rhombohedral ordered Cd$_{0.5}$Hg$_{0.5}$S$_{0.5}$Te$_{0.5}$ (R3m), Se substituting for Te, substitution level 1/7
functional: PBE+D3(BJ)
remark: doubtful: it includes the strain energy of another functional's geometry
ΔE$_{sub}$: -0.46 eV

rhombohedral Ca$_2$N(11-20) (R-3m), slab thickness = 3.6 Å
functional: r2SCAN+rVV10
remark: doubtful: it includes the strain energy of another functional's geometry
E$_{surf}$: 0.80 J/m²

Ru2GeSi (P21), (001) surface, 14.5 Å film
functional: DFT-PBE
electron work function: 4.53 eV

rhombohedral PtAuSn$_4$ (R-3m), Bi substituting for Sn (10-fold site), substitution level 1/16
functional: RPBE
electronic density of states near the Fermi level (within about 0.4 eV): 0.484 states/eV per atom

hexagonal Li$_3$Bi(0001) (P6$_3$/mmc), slab thickness = 4.2 Å
functional: DFT-HSE06
computed band gap: 1.34 eV
experiment: bulk Li3Bi (Fm-3m): band gap = 0.7 eV (thermal gap)

monoclinic ordered In$_{0.4}$Ga$_{0.6}$N (C2)
functional: DFT-PBEsol
K$_0$: 165 GPa

rhombohedral ordered AlTe$_{0.5}$Se$_{0.5}$ (R3m), 2D form, 2-layer
functional: PBE+D3(BJ)
remark: doubtful
E$_{vac}$ − E$_{VBM}$: 5.36 eV

Mg6SeS5 (P31m)
functional: DFT-PBEsol
average electronic part of the relative permittivity: 4.226
zero-frequency electronic refractive index (directional average): 2.056
n$_e$ − n$_o$: 0.032

tetragonal ordered Hf$_{0.5}$Zr$_{0.5}$SiO$_4$ (I-4m2)
functional: HSE06@PBE
computed width of the largest electronic gap close to E$_F$: 6.812 eV
computed HOMO-LUMO gap: 6.812 eV

rhombohedral PbSnS$_2$(10-10) (R-3m), slab thickness = 4.8 Å
functional: PET-MAD-S 1.6 (machine-learned potential)
E$_{surf}$: 0.22 J/m²

monoclinic ordered Mg$_{0.25}$Cd$_{0.5}$Zn$_{0.25}$O (Pm), neutral Cd monovacancy (site 2 of 2), simulation box of 32 atoms
functional: vdW-DF-C09
M$_{tot}$ per cell: 1.974 μ_B
largest local magnetic moment (spin contribution): 0.281 μ_B

ε-Cu3Sn (Pmmn)
functional: DFT (LDA)
electronic density of states near the Fermi level (within about 0.2 eV): 0.266 states/eV per atom